Within GGA-PBEsol, a scandium atom occupying a tungsten lattice site (ScW) in WMoS4 (space group No. 187) (1 of 4 replaced) (remark: doubtful: the moment doesn't fit the electron count, so bands are partly filled on this k-mesh) is found to have a net spin moment of the cell of 1.263 μB and a largest spin moment on one atom of 0.186 μB.
A neutral vacancy on the silicon sublattice (VSi) (site 2 of 2) in GeSi5N8 (space group No. 82) (supercell of 28 atoms) was studied in RPBE, where its net spin moment of the cell equals 4 μB and its largest spin moment on one atom equals 0.548 μB.
A neutral vacancy on the indium sublattice (VIn) in In2GaAlSb4 (space group No. 25) (supercell of 32 atoms) was studied in HSE06 hybrid DFT, where its net spin moment of the cell equals 1 μB and its largest spin moment on one atom equals 0.161 μB.
A phosphorus atom occupying an oxygen lattice site (PO) (1-fold site) in Zn4SnSiO8 (space group No. 216) (1 of 32 replaced) was studied in r2SCAN meta-GGA, where its net spin moment of the cell equals 1 μB and its largest spin moment on one atom equals 0.264 μB.
Within DFT-LDA, a neutral vacancy on the gallium sublattice (VGa) in luzonite-type InGa3As4 (supercell of 32 atoms) (remark: doubtful: the moment doesn't fit the electron count, so bands are partly filled on this k-mesh) is found to have a net spin moment of the cell of 1.457 μB and a largest spin moment on one atom of 0.182 μB.
A neutral vacancy on the indium sublattice (VIn) in InAl3P4 (space group No. 156) (supercell of 32 atoms) was studied in GGA-PBE (remark: doubtful: the moment doesn't fit the electron count, so bands are partly filled on this k-mesh), where its net spin moment of the cell equals 1.113 μB and its largest spin moment on one atom equals 0.288 μB.
Al substituting for Ge in GeSiO4 (space group C2221) (1 in 4) was studied in GGA-PBEsol, where its net spin moment of the cell equals 1 μB and its largest spin moment on one atom equals 0.142 μB.
Within PBEsol+D3, a lead atom occupying an arsenic lattice site (PbAs) in SrIn2As2 (space group No. 194) (1 of 12 replaced) (remark: doubtful) is found to have a net spin moment of the cell of 0.333 μB and a largest spin moment on one atom of 0.025 μB.
A titanium atom occupying an indium lattice site (TiIn) (3-fold site) in In2CS (space group No. 156) ((0001) biaxial strain ε_∥ = +1% (ordered-cell indexing), 12.5% Ti) was studied in GGA-PBE (remark: doubtful: the moment doesn't fit the electron count, so bands are partly filled on this k-mesh), where its net spin moment of the cell equals 0.810 μB and its largest spin moment on one atom equals 0.455 μB.
A neutral vacancy on the oxygen sublattice (VO) (site 1 of 5) in TaNbO5 (space group No. 71) (supercell of 42 atoms) was studied in GGA-PBE (remark: doubtful: the moment doesn't fit the electron count, so bands are partly filled on this k-mesh), where its net spin moment of the cell equals 0.787 μB and its largest spin moment on one atom equals 0.077 μB.
A nitrogen atom occupying a selenium lattice site (NSe) in CrNiSe2 (space group No. 164) (1 of 18 replaced) was studied in HSE06 hybrid DFT, where its net spin moment of the cell equals 17 μB and its largest spin moment on one atom equals 3.114 μB.
Within r2SCAN meta-GGA, Hf substituting for Sc in ScInAl2O6 (space group R3) (1 in 4) (remark: doubtful) is found to have a net spin moment of the cell of 0.407 μB and a largest spin moment on one atom of 0.014 μB.
Within GGA-PBE, a neutral Pt-on-Ni antisite in NiPtF6 (space group R-3) (32-atom cell) (remark: doubtful: the moment doesn't fit the electron count, so bands are partly filled on this k-mesh) is found to have a net spin moment of the cell of 5.673 μB and a largest spin moment on one atom of 1.722 μB.
A neutral vacancy on the arsenic sublattice (VAs) in AlAs (space group No. 36) ((10-10)-oriented, in-plane biaxial strain of -1%, supercell size 32 atoms) was studied in GGA-PBEsol, where its net spin moment of the cell equals 0.944 μB and its largest spin moment on one atom equals 0.058 μB.
Within GGA-PBE, a zinc atom occupying a gallium lattice site (ZnGa) in wurtzite GaN (space group No. 186) (25% Zn doping) (remark: doubtful) is found to have a net spin moment of the cell of 0.222 μB and a largest spin moment on one atom of 0.112 μB.
Within GGA-PBEsol, a cadmium atom occupying an indium lattice site (CdIn) in ScInN2 (space group No. 123) (1 of 8 replaced) (remark: doubtful) is found to have a net spin moment of the cell of 0.158 μB and a largest spin moment on one atom of 0.018 μB.
Within WC, a neutral vacancy on the aluminum sublattice (VAl) (site 2 of 2) in InGaAlP3 (space group No. 156) (supercell of 36 atoms) (remark: doubtful: the moment doesn't fit the electron count, so bands are partly filled on this k-mesh) is found to have a net spin moment of the cell of 1.375 μB and a largest spin moment on one atom of 0.308 μB.
Within revPBE, a neutral vacancy on the zinc sublattice (VZn) (site 2 of 2) in MgZn2O3 (space group No. 157) (supercell of 36 atoms) is found to have a net spin moment of the cell of 1.914 μB and a largest spin moment on one atom of 0.177 μB.
Within r2SCAN meta-GGA, the neutral lithium interstitial (Li_i) in YScTa2O8 (space group No. 3) (supercell of 24 atoms) (remark: doubtful) is found to have a net spin moment of the cell of 0.012 μB and a largest spin moment on one atom of 0.018 μB.
A niobium atom occupying a hafnium lattice site (NbHf) in HfTiZr2O8 (space group No. 121) (1 of 5 replaced) was studied in LDA+U, where its net spin moment of the cell equals 1 μB and its largest spin moment on one atom equals 0.706 μB.
A chlorine atom occupying an oxygen lattice site (ClO) (site 3 of 3) in double perovskite Ca3WO6 (4.17% Cl doping) was studied in DFT-LDA (remark: doubtful: the run may have ended in a false, metastable or unconverged electronic or spin state), where its net spin moment of the cell equals 0.004 μB and its largest spin moment on one atom equals 0.001 μB.
Within r2SCAN meta-GGA, a neutral vacancy on the indium sublattice (VIn) in In4P3Sb (space group No. 215) (supercell of 32 atoms) (remark: doubtful: the moment doesn't fit the electron count, so bands are partly filled on this k-mesh) is found to have a net spin moment of the cell of 0.592 μB and a largest spin moment on one atom of 0.048 μB.
Mg substituting for La in Ba2LaSbO6 (space group R-3) (1 in 4) was studied in GGA-PBE (remark: doubtful), where its net spin moment of the cell equals 0.001 μB and its largest spin moment on one atom equals 0.000 μB.
A neutral vacancy on the iodine sublattice (VI) in Ba2SbI (space group No. 156) (supercell of 36 atoms) was studied in GGA-PBE (remark: doubtful), where its net spin moment of the cell equals 0.000 μB and its largest spin moment on one atom equals 0.000 μB.